compound & space group & case & functional & remark & result \\
\hline
surface dissociation step CH₃CH(CH₃)NCCH₂* + * → CH₃C(CH₃)NCCH₂* + H* on Ni/Si-terminated NiSi(111) & - & - & r2SCAN+rVV10//rev-vdW-DF2 & not checked against measurements & ΔE_rxn (species adsorbed separately) -0.09 eV \\
LaF3(0001) & - & reaction La* + 3 F* + CH4(g) → La vacancy + LaF2(CH3)(g) + HF(g) at a top La atom (originally bonded to 9 F), 1.33 nm² cell & RPBE//r2SCAN+rVV10 & r2SCAN+rVV10 missed its lab check on which materials etch & overall reaction energy, normalised to the number of atoms removed 5.84 eV \\
Si vacancy close to the interface of a Si₀.₅Ge₀.₅ epilayer pseudomorphically strained to Si(001) & - & 3.4 Å into the Si from interface 1, at a site bonded to 4 Si & hybrid DFT (HSE06) & one site in one model; this method missed its lab check & effective correlation energy U_eff at charge state +1 0.10 eV \\
wurtzite GaN & P63mc & interstitial F next to interstitial H, charge 0, atom: Ga with 3 N at 1.91 to 1.93 Å and 1 F at 1.94 Å, 1.9 Å from the defect & DFT (r2SCAN) & - & Ga Bader charge q (ground state) 1.64 e; shift in the QTAIM atomic charge of Ga from its value in the defect-free crystal 0.03 e \\
perovskite SrHfO₃:Mg,La (1 Mg_Hf + 2 La_Sr per 8 f.u.) & - & lowest arrangement found, stress-free, space group P1, pseudocubic axes a ≤ b ≤ c & PBEsol on r2SCAN+rVV10 geometries & not checked against measurements & average Born effective charge of Sr along the a axis 2.54 e; average Born effective charge of Sr along the b axis 2.59 e; mean Sr Born charge Z* parallel to the c axis 2.53 e; average Born effective charge of La along the a axis 3.83 e; average Born effective charge of La along the b axis 3.99 e; mean La Born charge Z* parallel to the c axis 4.34 e \\
amorphous SiO₂ surface with 4.1 OH groups per nm² & - & band of the O-H stretch of weakly hydrogen-bonded OH bonded to Si (2 modes per cell) at the reacting site before the step O-H* + O-HfCl3* → (O)2HfCl2* + HCl (earlier: HfCl4 binds at O-H and loses Cl as HCl), 1.5 nm² cell & rev-vdW-DF2 & such values missed their lab check in r2SCAN+rVV10; one small patch, and a learned potential made the glass & intensity-weighted mean harmonic frequency 3594 cm^-1 \\
monoclinic ZrO2 & P21/c & interstitial H next to interstitial O, charge 0, spin 1/2, about C1 symmetry, nucleus: Zr with 8 O at 2.06 to 2.31 Å, 2.2 Å from the atom with the most spin & DD-PBE0 on HSE06 geometries & this charge is never the stable one; the isotropic part is numerically unsure by about 3 MHz; the isotropic part lacks core polarization & ⁹¹Zr isotropic hyperfine coupling constant 14.3 MHz \\
O at the Σ5 (001) twist grain boundary in fcc Rh & - & one solute atom per 0.72 nm² & RPBE & only its sign in r2SCAN was checked against measurements & Δ(2γ_int) per solute atom in the Rice-Wang model, solute in the as-cleaved position (negative = embrittling) -1.86 eV \\
interstitial H near the Si(001)/Si₃N₄ interface & - & 2.1 Å into the Si from interface 1, bonded to 1 Si at charge +1, bonded to 1 Si at charge -1, Fermi level at the VBM of Si, against H2 molecules & hybrid DFT (HSE06) & one site in one model; its depth differs with its charge; not checked against measurements & formation energy of the +1 charge state 0.06 eV \\
elementary step CH₂CNCH₂* + * → CH₂CNCH* + H* on RuAl(100) with Al termination & - & - & RPBE//rev-vdW-DF2 & the barrier may be too low, as DFT didn't follow the whole path & Ea from the adsorbed reactant 1.89 eV \\
bare W(110) surface & - & reaction C4H10N* → C4H8 + NH2* at a full inhibitor layer of butylamine (bound by BuNH2 → C4H10N* + ½ H2; 6.1 per nm²), 1.48 nm² cell & transition-state theory on r2SCAN+rVV10 & this method missed its lab check on layers' densities and losses; the loss may only thin the layer; with estimated vibrations & log10 of the net rate per site in s⁻¹ at 150 °C, for this reaction in the absence of competing ones -7.5; log10 of the net rate per site in s⁻¹ at 250 °C, for this reaction in the absence of competing ones -3.6; log10 of the net rate per site in s⁻¹ at 350 °C, for this reaction in the absence of competing ones -0.9; log10 of the net rate per site in s⁻¹ at 450 °C, for this reaction in the absence of competing ones 1.0 \\
GaN in the flat-layer P6_3/mmc-type hexagonal structure (planarity imposed), 8.33% of cation sites occupied by Lu & - & clamped to the wurtzite phase's (0001) plane at -3% biaxial strain, one quasi-random Ga44Lu4N48 cell & HSE06 on r2SCAN+rVV10 geometries & this method missed its lab check & computed electronic band gap (counting any defect levels) 2.61 eV \\
gaseous Ir(EtCp)(chd) & - & 10 Pa in 100 Pa of N2, chd: 1,3-cyclohexadiene & unimolecular rate theory on PBE0-D3(BJ) & the same calculation in ωB97M-V missed its lab check on main-group rates; faster routes may be missing & decadic logarithm of the maximum total rate coefficient for single-step unimolecular decomposition in s⁻¹ at 100 °C -26.8; decadic logarithm of the maximum total rate coefficient for single-step unimolecular decomposition in s⁻¹ at 200 °C -17.1; decadic logarithm of the maximum total rate coefficient for single-step unimolecular decomposition in s⁻¹ at 300 °C -10.7; decadic logarithm of the maximum total rate coefficient for single-step unimolecular decomposition in s⁻¹ at 400 °C -6.2; T at which k_uni,max = 0.01 s⁻¹ (upper bound, all one-step unimolecular decomposition channels) 530 °C \\
gaseous Ge(CH2Ph)Cl3⁻ & - & doublet, anion of: (benzyl)trichlorogermane & ωB97X-D3(BJ) & - & Ge partial atomic charge (Hirshfeld) 0.25 e; Hirshfeld charge on the benzyl ligand -0.27 e; Hirshfeld q_min(Cl) -0.35 e; maximum Hirshfeld partial charge among the Cl atoms -0.28 e; Hirshfeld spin population ρ_spin(Ge) 0.47; Hirshfeld spin population on the benzyl ligand 0.07 \\
amorphous 2:1:1 indium-gallium-zinc oxide & - & O atom (bonded to 2 In, 1 Ga and 1 Zn; 3.95 Å from the defect) at an O vacancy holding one H (charge -1; as H on metal; the missing O was bonded to 1 In, 1 Ga and 2 Zn; nearest metals In at 1.8 Å, Zn at 2.0 Å, Zn at 2.3 Å, Ga at 2.7 Å and Ga at 3.5 Å) & HSE06 on r2SCAN geometries & such values missed their lab check; a learned potential made the glass; it may ionize in a larger cell; metals trap two of the electrons, and in HSE06 such forms are almost never as stable as charge +1; the sign means little, as η is near 1 & C_Q (e²qQ/h) of ¹⁷O 0.65 MHz \\
indium zinc oxide (amorphous, 2 In per 1 Zn) & - & O atom (bonded to 2 In and 2 Zn; 2.78 Å from the defect) at interstitial H (charge -1; as a hydroxyl; nearest metals Zn at 2.3 Å, Zn at 2.5 Å, In at 2.7 Å, In at 2.9 Å and In at 2.9 Å) & LAK on r2SCAN geometries & such values missed their lab check; a learned potential made the glass; it may ionize in a larger cell; metals trap two of the electrons, and in HSE06 such forms are almost never as stable as charge +1; includes a lasting rearrangement of the glass & C_Q (e²qQ/h) of ¹⁷O -1.09 MHz \\